Compound & Symmetry & Case & Theory & Remark & Result \\
\hline
CoNiPt$_{2}$ & - & film, in (100) orientation,, about 9 Å thick ({110} on the underlying tetragonal axes), with Ru for the outermost Pt & HISS & - & density of states within about 0.2 eV of the Fermi energy 0.251 states/eV per atom; spin polarization near the Fermi level -32.60 %; largest atomic spin magnetic moment 2.459 Bohr magnetons \\
NbPtS2Se2 & Pm & sheet, 1 layer & TASK & - & density of states within about 0.2 eV of the Fermi energy 0.565 states/eV per atom \\
Bi$_{2}$LaPd & - & film, in (101) orientation,, about 8 Å thick (on the ordered crystal's own axes), with Pb for the outermost Bi & GGA-PBEsol & - & density of states within about 0.2 eV of the Fermi energy 0.499 states/eV per atom \\
AlMoNiTa(110) & #216 & 8.7 Å film & HISS & - & density of states within about 0.2 eV of the Fermi energy 0.324 states/eV per atom \\
Hf$_{2}$S$_{4}$Te$_{2}$V & #12 & nanosheet, 2 layers & rVV10 & doubtful & density of states within about 0.2 eV of the Fermi energy 0.508 states/eV per atom \\
Ti2RuAu & P4/mmm & (110) surface, 10.7 Å film & GGA-PBEsol & doubtful & density of states within about 0.2 eV of the Fermi energy 1.006 states/eV per atom \\
Ca$_{2}$MgRh$_{3}$(10$\bar{1}$0) & #194 & 9.5 Å film & BLYP & - & density of states within about 0.2 eV of the Fermi energy 0.753 states/eV per atom \\
Heusler GaMnRu$_{2}$(110) & - & 8.4 Å film & SOGGA & not the ground state & density of states within about 0.2 eV of the Fermi energy 0.836 states/eV per atom; spin polarization near the Fermi level 28.22 %; largest atomic spin magnetic moment 3.212 Bohr magnetons \\
Co$_{3}$Mn$_{2}$Si(010) & #65 & 11.9 Å film & HSE & - & density of states within about 0.2 eV of the Fermi energy 0.299 states/eV per atom; spin polarization near the Fermi level 5.75 %; largest atomic spin magnetic moment 3.957 Bohr magnetons \\
Ag$_{3}$Mg$_{3}$Pd$_{2}$ & #189 & - & mBEEF & - & density of states within about 0.2 eV of the Fermi energy 0.324 states/eV per atom \\
BaAg5Zn2 & Immm & - & WC & - & density of states within about 0.2 eV of the Fermi energy 0.421 states/eV per atom \\
Al$_{2}$BaPdPt(110) & #67 & 8.9 Å film & v2-sregTM & - & density of states within about 0.2 eV of the Fermi energy 0.520 states/eV per atom \\
Co$_{3}$SiTa$_{2}$(10$\bar{1}$0) & #194 & 8.3 Å film & GGA-PBEsol & - & density of states within about 0.2 eV of the Fermi energy 1.117 states/eV per atom \\
BaPdSn(001) & #198 & 10.6 Å film & GGA-PBEsol & - & density of states within about 0.2 eV of the Fermi energy 0.623 states/eV per atom \\
AlGa$_{5}$Mg$_{6}$(001) & #71 & 12.8 Å film & GGA-PBEsol & - & density of states within about 0.2 eV of the Fermi energy 0.388 states/eV per atom \\
Ag$_{4}$BaZn$_{4}$ & #87 & - & GGA-PBEsol & - & density of states within about 0.2 eV of the Fermi energy 0.395 states/eV per atom \\